First-principles data

Task: estimate the r2SCAN result for the neutral V_Nb defect in HfTa2Nb2 (space group R-3m) (35-site supercell).
Answer: mean outward NN displacement Δr around the defect -0.228 Å and displacement d_max of the most displaced host atom 0.697 Å

Q: What does rVV10 give for a freestanding sheet of PtSe2Br2 (space group C2/m) (3L)?
A: The valence band maximum below the vacuum level is 6.16 eV.

Q: What does rVV10 give for Rh substituting for As (3-fold site) in alpha-As2Te3 (space group C2/m) (1 in 12)?
A: The cell length a is 14.40 Å, the b-axis lattice constant is 4.107 Å, the lattice parameter c is 10.25 Å, the mean dopant-site bond length (CN = 3) is 2.672 Å and the volume change per atom is -1.545 %.

Q: What does PBEsol give for Ta2WC3 (space group I4/mmm)?
A: The volume is 10.7 Å3/atom.

Q: What does r2SCAN give for AuAg4In (space group P3m1)?
A: The volume is 18.3 Å3/atom.

Task: estimate the PBEsol result for GeC (space group P42/mnm).
Answer: Debye characteristic temperature from elastic data 661.8 K

Q: What does HSE06 give for CaWO4 (space group I41/a)?
A: The ΔE_f is -2.67 eV/atom.
Experimentally, it has a formation enthalpy of -1623 kJ/mol (298 K).

Q: What does r2SCAN+D3(BJ) give for the (010) surface of orthorhombic Cu2GeSe3 (space group Imm2) (5.8 Å film)?
A: The DOS within ~0.2 eV of E_F is 0.162 states/eV per atom.

Task: estimate the HSE06 result for CaAl2O4 (monocalcium aluminate) (space group P21/m).
Answer: median photon energy of the optical transitions 14.53 eV

Task: estimate the HISS result for Ir substituting for Co (next to 12 Co) in Co7Al (space group Fm-3m) (1 in 28).
Answer: DOS within ~0.4 eV of E_F 0.261 states/eV per atom, spin polarization P close to the Fermi level -0.99 %, total magnetic moment per cell 44.62 μ_B and largest local spin magnetic moment μ_spin 1.847 μ_B

Q: What does PBEsol give for the Se_P defect (site 4 of 6) in AlB2P3 (space group P3m1) (site fraction 1/18)?
A: The DOS within ~0.4 eV of E_F is 0.197 states/eV per atom.

Task: estimate the optB88-vdW result for C substituting for Si in Cu2ZnSiS4 (space group Pmn21) (1 in 4) (remark: doubtful: it includes the strain energy of another functional's geometry).
Answer: substitutional energy 3.96 eV

Q: What does PET-MAD-S 1.6 (machine-learned potential) give for the (110) surface of LiMgPdSn (space group F-43m) (6.8 Å film)?
A: The γ_surf is 0.95 J/m2.

Task: estimate the MACE-MPA-0 (machine-learned potential) result for the neutral In_Sc defect (site 1 of 3) in YSc6InN8 (space group C2/m) (32-atom supercell, elemental reference states).
Answer: formation enthalpy 4.33 eV

Q: What does optB88-vdW give for the neutral v_Hf defect in Hf2V3Fe (space group R-3m) (24-atom supercell, elemental reference states) (remark: doubtful: it includes the strain energy of another functional's geometry)?
A: The formation enthalpy is 4.70 eV.

Task: estimate the HSE06 result for the Cd_Ga defect (4-fold site) in Ca2Ga2O5 (space group Ima2) (with 12.5% cadmium) (remark: doubtful: the run may have ended in a false, metastable or unconverged electronic or spin state).
Answer: calculated largest spacing between adjacent energy levels near the Fermi level 3.568 eV and calculated HOMO-LUMO energy gap ΔE_HL 0.000 eV